First-principles data

We ran HSE06 on Cr on the Fe site in Co2FeS4 [I4_1/amd] (1 in 4) (remark: doubtful: the cells may be in different spin or electronic states, so their differences needn't come from the stated change) and found that its density of electronic states g(E) within roughly 0.4 eV on either side of the Fermi level is 0.326 states/eV per atom.
When the Zn2Cd3S3Se2 (100) surface [Imm2] (4.0 Å film) is calculated with HSE06, the nearest-neighbor distance averaged over all atoms is 2.381 Å, the slab thickness between the outermost nuclei is 3.200 Å and the shortest interatomic distance d_min is 2.249 Å.
When the Ga3PAs2 (100) surface [C2] (17.8 Å film) is calculated with PBEsol, the electron affinity is 4.20 eV.
We ran LDA on brookite titanium dioxide [Pbca] and found that its calculated E_gap is 2.16 eV. In experiments on it, the band gap is 3.0 eV (brookite).